First-principles data

The (11-20) surface plane of ordered In0.25Al0.75As0.5Sb0.5 (R3m) (6.4 Å thin film) was studied in DFT (LDA), where its calculated band gap equals 0.28 eV.
Within DFT (LDA), the H_i^{×} defect in Ti6BP2 (P-62m) (27-atom supercell) is found to have a density of states within about 0.4 eV of the Fermi level of 0.518 states/eV per atom.
Within DFT (PBEsol), the Sb_S defect (next to 1 Ag, 1 Ge and 2 Rh) in RhAgGeS4 (Imma) (1 out of 16) (remark: doubtful) is found to have a net spin moment of the cell of 0.147 μB and a largest spin moment on one atom of 0.020 μB.
Within DFT (r2SCAN), the (10-10) surface plane of Ni2W (P6/mmm) (14.0 Å thin film) is found to have a work function of 4.85 eV.
Within DFT (LDA), the (100) surface plane of AlCu2Ni (I4/mmm) (7.0 Å thin film) is found to have a density of states within about 0.2 eV of the Fermi level of 0.448 states/eV per atom.
The Y_Hf defect in TiHf2Se4Te2 (C2/m) (1 out of 6) was studied in r2SCAN+D3(BJ), where its lattice constant a equals 14.70 Å, its lattice constant b equals 3.763 Å, its lattice constant c equals 9.035 Å, its mean distance from the doped site to its 6 nearest neighbours equals 2.893 Å and its change in volume per atom equals 1.370 %.
Within rev-vdW-DF2, TiBaP2S8 (P-3) is found to have a calculated widest gap near the Fermi level of 0.767 eV and a calculated gap between filled and empty levels of 0.767 eV.
Within SevenNet-0 (machine-learned potential), N substituting for S in Pt4SSe6Te (P1) (1 in 4) (remark: doubtful: it includes the strain energy of another functional's geometry) is found to have a substitution energy of 3.03 eV.
The Ir_Ru defect (next to 3 Pt and 9 Ru) in PtRu5 (P-62m) (1 out of 30) was studied in hybrid DFT (HSE06), where its density of states within about 0.4 eV of the Fermi level equals 0.713 states/eV per atom.
The (10-11) surface plane of Cu7Nb6 (R-3m) (8.4 Å thin film) was studied in DFT (r2SCAN), where its work function equals 3.91 eV.
The (110) surface plane of InAg2Ca (Fm-3m) (9.8 Å thin film) was studied in hybrid DFT (HSE06) (remark: doubtful: it includes the strain energy of another functional's geometry), where its surface energy equals 0.66 J/m2.
The (10-11) surface plane of Nb2Ta2C3 (R-3m) (10.7 Å thin film) was studied in DFT (PBEsol) (remark: doubtful: the cells may differ in a second way, such as a distortion that only some of them made, so their differences needn't come from the stated change), where its surface energy equals 3.30 J/m2.